compound, symmetry, system, functional, remark, result
Al(N(CH3)2)Cp adsorbed on Al-terminated γ-TiAl(110), -, -, rev-vdW-DF2, -, "shortest Al-Ti distance (adsorbate Al, surface Ti) 2.61 Å; shortest aluminum-aluminum bond from adsorbate to surface 2.69 Å; shortest N-Al distance (adsorbate N, surface Al) 2.03 Å; d_Al–N of the adsorbed species 1.99 Å; d_C–N of the adsorbed species 1.48 Å; d_Al–C of the adsorbed species 2.13 Å"
gaseous MnCl(CO)5, -, name: pentacarbonylchloromanganese, ωB97X-D3(BJ), -, Mn–Cl separation 2.352 Å; shortest Mn–C bond length (central atom to ligand) 1.823 Å; maximum centre-to-ligand Mn–C distance 1.885 Å; minimum C-Mn-C angle 90 degrees; ∠(C–Mn–C)_max 171 degrees; minimum bond angle θ(C–Mn–Cl) 85 degrees
ordered Sc₀.₁₂₅Al₀.₈₇₅N, Cm, "Be_Al, ordered-alloy cell, site 2a, N coordination number 4, mean distance to these N atoms 1.91 Å, with elemental reference states as the atomic chemical potentials", HSE06 hybrid DFT, not checked against measurements, midgap formation energy 1.99 eV; preferred defect charge q with the electron chemical potential at mid-gap -1 e; defect formation energy at the valence band maximum (q = +1) 2.76 eV; defect formation energy at the valence band maximum (q = 0) 3.31 eV; defect formation energy at the valence band maximum (q = -1) 4.68 eV
the gas-phase dissociation GeH3(SiH3)⁻ → GeH2(SiH3) + H⁻, -, -, ωB97M-V//ωB97X-D3(BJ), not checked against measurements; the ion is at best metastable, dissociation energy at 0 K 2.25 eV